DFT results

Compound, Symmetry, System, Theory, Remark, Result
LaAgOS, P4/nmm, holes, r²SCAN + spin-orbit coupling, -, Seebeck coefficient S at T = 600 K and doping concentration 1e+18 cm⁻³ 653 uV/K; Seebeck coefficient S at T = 600 K and doping concentration 1e+19 cm⁻³ 456 uV/K; Seebeck coefficient S at T = 600 K and doping concentration 1e+20 cm⁻³ 262 uV/K; Seebeck coefficient S at T = 600 K and doping concentration 1e+21 cm⁻³ 101 uV/K
InBiS2, R-3m, hole carriers, r²SCAN + spin-orbit coupling, "The undoped crystal's own electrons and holes change the coefficient by 10 μV/K or more up to 10²¹ per cm³ at 300 K, up to 10²¹ at 600 K and up to 10²¹ at 900 K, and the second set's often at heavier doping and lower temperature too. Those values, of which some even have their sign reversed, hang on the overlap, and on giving electrons and holes the same relaxation time. r2SCAN can close a real gap. HSE06 gives these bands no gap", Seebeck coefficient S at T = 600 K and doping concentration 1e+18 cm⁻³ -3 uV/K; Seebeck coefficient S at T = 600 K and doping concentration 1e+19 cm⁻³ -3 uV/K; Seebeck coefficient S at T = 600 K and doping concentration 1e+20 cm⁻³ -3 uV/K; Seebeck coefficient S at T = 600 K and doping concentration 1e+21 cm⁻³ -4 uV/K
BaCa2P2, P-3m1, holes, HSE06 + spin-orbit coupling, -, Seebeck coefficient S at T = 600 K and doping concentration 1e+18 cm⁻³ 804 uV/K; Seebeck coefficient S at T = 600 K and doping concentration 1e+19 cm⁻³ 606 uV/K; Seebeck coefficient S at T = 600 K and doping concentration 1e+20 cm⁻³ 409 uV/K; Seebeck coefficient S at T = 600 K and doping concentration 1e+21 cm⁻³ 222 uV/K
TaInO3, C2/m, hole carriers, HSE06 + spin-orbit coupling, -, Seebeck coefficient S at T = 600 K and doping concentration 1e+18 cm⁻³ 736 uV/K; Seebeck coefficient S at T = 600 K and doping concentration 1e+19 cm⁻³ 538 uV/K; Seebeck coefficient S at T = 600 K and doping concentration 1e+20 cm⁻³ 339 uV/K; Seebeck coefficient S at T = 600 K and doping concentration 1e+21 cm⁻³ 140 uV/K
yttrium oxyfluoride, Pnma, electron carriers, HSE06 + spin-orbit coupling, -, Seebeck coefficient S at T = 600 K and doping concentration 1e+18 cm⁻³ -513 uV/K; Seebeck coefficient S at T = 600 K and doping concentration 1e+19 cm⁻³ -318 uV/K; Seebeck coefficient S at T = 600 K and doping concentration 1e+20 cm⁻³ -149 uV/K; Seebeck coefficient S at T = 600 K and doping concentration 1e+21 cm⁻³ -104 uV/K
YAg3Se3, R-3, electrons, r²SCAN + spin-orbit coupling, -, Seebeck coefficient S at T = 600 K and doping concentration 1e+18 cm⁻³ -361 uV/K; Seebeck coefficient S at T = 600 K and doping concentration 1e+19 cm⁻³ -178 uV/K; Seebeck coefficient S at T = 600 K and doping concentration 1e+20 cm⁻³ -60 uV/K
perovskite barium stannate, -, electron carriers, HSE06 + spin-orbit coupling, -, Seebeck coefficient S at T = 600 K and doping concentration 1e+18 cm⁻³ -380 uV/K; Seebeck coefficient S at T = 600 K and doping concentration 1e+19 cm⁻³ -192 uV/K; Seebeck coefficient S at T = 600 K and doping concentration 1e+20 cm⁻³ -60 uV/K
Ag2B2SeS3, C2, electron carriers, HSE06 + spin-orbit coupling, -, Seebeck coefficient S at T = 600 K and doping concentration 1e+18 cm⁻³ -457 uV/K; Seebeck coefficient S at T = 600 K and doping concentration 1e+19 cm⁻³ -264 uV/K; Seebeck coefficient S at T = 600 K and doping concentration 1e+20 cm⁻³ -105 uV/K
ScInTe3, Cmc21, holes, HSE06 + spin-orbit coupling, -, Seebeck coefficient S at T = 600 K and doping concentration 1e+18 cm⁻³ 478 uV/K; Seebeck coefficient S at T = 600 K and doping concentration 1e+19 cm⁻³ 287 uV/K; Seebeck coefficient S at T = 600 K and doping concentration 1e+20 cm⁻³ 140 uV/K
InSr3P3, Pnma, electron carriers, r²SCAN + spin-orbit coupling, -, Seebeck coefficient S at T = 600 K and doping concentration 1e+18 cm⁻³ -531 uV/K; Seebeck coefficient S at T = 600 K and doping concentration 1e+19 cm⁻³ -335 uV/K; Seebeck coefficient S at T = 600 K and doping concentration 1e+20 cm⁻³ -156 uV/K; Seebeck coefficient S at T = 600 K and doping concentration 1e+21 cm⁻³ -31 uV/K
Al2InBiS6, C2/c, electron carriers, HSE06 + spin-orbit coupling, -, Seebeck coefficient S at T = 600 K and doping concentration 1e+18 cm⁻³ -628 uV/K; Seebeck coefficient S at T = 600 K and doping concentration 1e+19 cm⁻³ -430 uV/K; Seebeck coefficient S at T = 600 K and doping concentration 1e+20 cm⁻³ -238 uV/K; Seebeck coefficient S at T = 600 K and doping concentration 1e+21 cm⁻³ -75 uV/K
lithium yttrium tungstate, P2/c, hole carriers, HSE06 + spin-orbit coupling, -, Seebeck coefficient S at T = 600 K and doping concentration 1e+18 cm⁻³ 763 uV/K; Seebeck coefficient S at T = 600 K and doping concentration 1e+19 cm⁻³ 565 uV/K; Seebeck coefficient S at T = 600 K and doping concentration 1e+20 cm⁻³ 368 uV/K; Seebeck coefficient S at T = 600 K and doping concentration 1e+21 cm⁻³ 181 uV/K
ScAlO3, R-3, holes, r²SCAN + spin-orbit coupling, -, Seebeck coefficient S at T = 600 K and doping concentration 1e+18 cm⁻³ 878 uV/K; Seebeck coefficient S at T = 600 K and doping concentration 1e+19 cm⁻³ 679 uV/K; Seebeck coefficient S at T = 600 K and doping concentration 1e+20 cm⁻³ 481 uV/K; Seebeck coefficient S at T = 600 K and doping concentration 1e+21 cm⁻³ 284 uV/K
Ba2H3Br, P-3m1, hole carriers, r²SCAN + spin-orbit coupling, -, Seebeck coefficient S at T = 600 K and doping concentration 1e+18 cm⁻³ 557 uV/K; Seebeck coefficient S at T = 600 K and doping concentration 1e+19 cm⁻³ 359 uV/K; Seebeck coefficient S at T = 600 K and doping concentration 1e+20 cm⁻³ 165 uV/K; Seebeck coefficient S at T = 600 K and doping concentration 1e+21 cm⁻³ 26 uV/K
tin monosulfide, P-1, hole carriers, HSE06 + spin-orbit coupling, -, Seebeck coefficient S at T = 600 K and doping concentration 1e+18 cm⁻³ 530 uV/K; Seebeck coefficient S at T = 600 K and doping concentration 1e+19 cm⁻³ 335 uV/K; Seebeck coefficient S at T = 600 K and doping concentration 1e+20 cm⁻³ 163 uV/K; Seebeck coefficient S at T = 600 K and doping concentration 1e+21 cm⁻³ 49 uV/K
C6H4CdN4S2, P21/m, electron carriers, r²SCAN + spin-orbit coupling, "The electrons are so heavy that they may hop rather than move in bands, which the calculation assumes", Seebeck coefficient S at T = 600 K and doping concentration 1e+18 cm⁻³ -758 uV/K; Seebeck coefficient S at T = 600 K and doping concentration 1e+19 cm⁻³ -560 uV/K; Seebeck coefficient S at T = 600 K and doping concentration 1e+20 cm⁻³ -361 uV/K; Seebeck coefficient S at T = 600 K and doping concentration 1e+21 cm⁻³ -158 uV/K
AgLa3SiS7, P63, hole carriers, HSE06 + spin-orbit coupling, -, Seebeck coefficient S at T = 600 K and doping concentration 1e+18 cm⁻³ 698 uV/K; Seebeck coefficient S at T = 600 K and doping concentration 1e+19 cm⁻³ 500 uV/K; Seebeck coefficient S at T = 600 K and doping concentration 1e+20 cm⁻³ 305 uV/K; Seebeck coefficient S at T = 600 K and doping concentration 1e+21 cm⁻³ 123 uV/K
LiCaGaN2, P21/c, electrons, r²SCAN + spin-orbit coupling, -, Seebeck coefficient S at T = 600 K and doping concentration 1e+18 cm⁻³ -448 uV/K; Seebeck coefficient S at T = 600 K and doping concentration 1e+19 cm⁻³ -259 uV/K; Seebeck coefficient S at T = 600 K and doping concentration 1e+20 cm⁻³ -141 uV/K; Seebeck coefficient S at T = 600 K and doping concentration 1e+21 cm⁻³ -91 uV/K
Li2Pd, P6/mmm, electrons, r²SCAN + spin-orbit coupling, "The undoped crystal's own electrons and holes change the coefficient by 10 μV/K or more up to 10²¹ per cm³ at 300 K, up to 10²¹ at 600 K and up to 10²¹ at 900 K, and the second set's often at heavier doping and lower temperature too. Those values hang on the overlap, and on giving electrons and holes the same relaxation time. HSE06 gives these bands no gap", Seebeck coefficient S at T = 600 K and doping concentration 1e+18 cm⁻³ -7 uV/K; Seebeck coefficient S at T = 600 K and doping concentration 1e+19 cm⁻³ -7 uV/K; Seebeck coefficient S at T = 600 K and doping concentration 1e+20 cm⁻³ -7 uV/K; Seebeck coefficient S at T = 600 K and doping concentration 1e+21 cm⁻³ -7 uV/K
Y6Ca2BaO12, P-6, electron carriers, HSE06 + spin-orbit coupling, -, Seebeck coefficient S at T = 600 K and doping concentration 1e+18 cm⁻³ -617 uV/K; Seebeck coefficient S at T = 600 K and doping concentration 1e+19 cm⁻³ -419 uV/K; Seebeck coefficient S at T = 600 K and doping concentration 1e+20 cm⁻³ -223 uV/K; Seebeck coefficient S at T = 600 K and doping concentration 1e+21 cm⁻³ -26 uV/K
InNi3N, Pm-3m, electron carriers, HSE06 + spin-orbit coupling, -, Seebeck coefficient S at T = 600 K and doping concentration 1e+18 cm⁻³ 15 uV/K; Seebeck coefficient S at T = 600 K and doping concentration 1e+19 cm⁻³ 15 uV/K; Seebeck coefficient S at T = 600 K and doping concentration 1e+20 cm⁻³ 15 uV/K; Seebeck coefficient S at T = 600 K and doping concentration 1e+21 cm⁻³ 12 uV/K
γ-germanium nitride, Fd-3m, hole carriers, HSE06 + spin-orbit coupling, -, Seebeck coefficient S at T = 600 K and doping concentration 1e+18 cm⁻³ 828 uV/K; Seebeck coefficient S at T = 600 K and doping concentration 1e+19 cm⁻³ 630 uV/K; Seebeck coefficient S at T = 600 K and doping concentration 1e+20 cm⁻³ 431 uV/K; Seebeck coefficient S at T = 600 K and doping concentration 1e+21 cm⁻³ 236 uV/K
PtK2Te2, Immm, electron carriers, HSE06 + spin-orbit coupling, -, Seebeck coefficient S at T = 600 K and doping concentration 1e+18 cm⁻³ -641 uV/K; Seebeck coefficient S at T = 600 K and doping concentration 1e+19 cm⁻³ -443 uV/K; Seebeck coefficient S at T = 600 K and doping concentration 1e+20 cm⁻³ -246 uV/K; Seebeck coefficient S at T = 600 K and doping concentration 1e+21 cm⁻³ -67 uV/K
Cu4SiP8, I41/a, hole carriers, HSE06 + spin-orbit coupling, -, Seebeck coefficient S at T = 600 K and doping concentration 1e+18 cm⁻³ 692 uV/K; Seebeck coefficient S at T = 600 K and doping concentration 1e+19 cm⁻³ 494 uV/K; Seebeck coefficient S at T = 600 K and doping concentration 1e+20 cm⁻³ 296 uV/K; Seebeck coefficient S at T = 600 K and doping concentration 1e+21 cm⁻³ 112 uV/K
MoO3, Pc, electrons, HSE06 + spin-orbit coupling, -, Seebeck coefficient S at T = 600 K and doping concentration 1e+18 cm⁻³ -731 uV/K; Seebeck coefficient S at T = 600 K and doping concentration 1e+19 cm⁻³ -532 uV/K; Seebeck coefficient S at T = 600 K and doping concentration 1e+20 cm⁻³ -336 uV/K; Seebeck coefficient S at T = 600 K and doping concentration 1e+21 cm⁻³ -156 uV/K
potassium tetrafluoroaluminate, P4/mmm, hole carriers, HSE06 + spin-orbit coupling, "The holes are so heavy that they may hop rather than move in bands, which the calculation assumes", Seebeck coefficient S at T = 600 K and doping concentration 1e+18 cm⁻³ 886 uV/K; Seebeck coefficient S at T = 600 K and doping concentration 1e+19 cm⁻³ 688 uV/K; Seebeck coefficient S at T = 600 K and doping concentration 1e+20 cm⁻³ 490 uV/K; Seebeck coefficient S at T = 600 K and doping concentration 1e+21 cm⁻³ 293 uV/K
rock-salt CaS, Fm-3m, holes, r²SCAN + spin-orbit coupling, -, Seebeck coefficient S at T = 600 K and doping concentration 1e+18 cm⁻³ 643 uV/K; Seebeck coefficient S at T = 600 K and doping concentration 1e+19 cm⁻³ 445 uV/K; Seebeck coefficient S at T = 600 K and doping concentration 1e+20 cm⁻³ 256 uV/K; Seebeck coefficient S at T = 600 K and doping concentration 1e+21 cm⁻³ 106 uV/K
olivine-type Mg2SiS4, Pnma, holes, HSE06 + spin-orbit coupling, -, Seebeck coefficient S at T = 600 K and doping concentration 1e+18 cm⁻³ 611 uV/K; Seebeck coefficient S at T = 600 K and doping concentration 1e+19 cm⁻³ 414 uV/K; Seebeck coefficient S at T = 600 K and doping concentration 1e+20 cm⁻³ 229 uV/K; Seebeck coefficient S at T = 600 K and doping concentration 1e+21 cm⁻³ 110 uV/K
GaV3O9, C2/c, holes, r²SCAN + spin-orbit coupling, "The holes are so heavy that they may hop rather than move in bands, which the calculation assumes", Seebeck coefficient S at T = 600 K and doping concentration 1e+18 cm⁻³ 788 uV/K; Seebeck coefficient S at T = 600 K and doping concentration 1e+19 cm⁻³ 589 uV/K; Seebeck coefficient S at T = 600 K and doping concentration 1e+20 cm⁻³ 390 uV/K; Seebeck coefficient S at T = 600 K and doping concentration 1e+21 cm⁻³ 190 uV/K
BeCdSn2As4, I-4, electrons, HSE06 + spin-orbit coupling, -, Seebeck coefficient S at T = 600 K and doping concentration 1e+18 cm⁻³ -348 uV/K; Seebeck coefficient S at T = 600 K and doping concentration 1e+19 cm⁻³ -204 uV/K; Seebeck coefficient S at T = 600 K and doping concentration 1e+20 cm⁻³ -108 uV/K
AlBiS3, P21/c, electron carriers, HSE06 + spin-orbit coupling, -, Seebeck coefficient S at T = 600 K and doping concentration 1e+18 cm⁻³ -717 uV/K; Seebeck coefficient S at T = 600 K and doping concentration 1e+19 cm⁻³ -518 uV/K; Seebeck coefficient S at T = 600 K and doping concentration 1e+20 cm⁻³ -320 uV/K; Seebeck coefficient S at T = 600 K and doping concentration 1e+21 cm⁻³ -125 uV/K
tetragonal CaTiO3, I4/mcm, electrons, r²SCAN + spin-orbit coupling, -, Seebeck coefficient S at T = 600 K and doping concentration 1e+18 cm⁻³ -734 uV/K; Seebeck coefficient S at T = 600 K and doping concentration 1e+19 cm⁻³ -536 uV/K; Seebeck coefficient S at T = 600 K and doping concentration 1e+20 cm⁻³ -338 uV/K; Seebeck coefficient S at T = 600 K and doping concentration 1e+21 cm⁻³ -147 uV/K